First-principles data

[r2SCAN meta-GGA] As dangling bond (backed by one Al, one Ga and one In) with O in place of the As near the interface of Al2O3 on As-terminated In0.5Ga0.5As(001), 1.1 Å into the In0.5Ga0.5As from interface 1, the upper As-terminated (001) face of In0.5Ga0.5As against Al2O3 (remark: one site in one model; not checked against measurements): passivation reaction energy (negative if exothermic) exchanging atoms with O2 molecules and grey As (Fermi level at mid-gap of In0.5Ga0.5As) = -2.97 eV